Computed values

Crystal & Space group & Case & Theory & Substitution energy [eV] \\
\hline
Zn$_{5}$MgS$_{5}$Se & #156 & P at the Se position, 1 out of 4 & DFT-r2SCAN & 1.99 \\